Q: What does PBEsol give for GaN: GaN with 1 C added and 2 N removed, in charge state −1, structure 8e8b14?
A: The E_rel (start = 0) is 0.00 eV.

Task: estimate the r2SCAN meta-GGA result for Si: silicon with 1 B and 2 Sb added, and 2 Si removed, structure d9a023.
Answer: E_rel (start = 0) -0.28 eV

Q: What does PBEsol give for HfO2: polar orthorhombic HfO2 with 1 Si, 1 Y and 1 H added, and 2 Hf removed, structure 419d3b?
A: The E_rel (start = 0) is 0.06 eV.

Q: What does PBEsol give for AlN: AlN with 1 Ge, 1 O and 1 H added, and 1 Al and 2 N removed, structure 708ad9?
A: The E_rel (start = 0) is -1.14 eV.